DFT results

formula; case; functional; remark; transition level above valence band of amorphous Al2O3 (0/-1) [eV]; transition level above valence band of amorphous Al2O3 (-1/-2) [eV]
O vacancy near the amorphous Al2O3/amorphous SiO2 interface; distance from interface 2 into the amorphous Al2O3: 1.2 Å; HISS; "one site in one model; the glass itself may hold the carrier; the same calculation in HSE06 missed its lab check"; 5.80; 6.24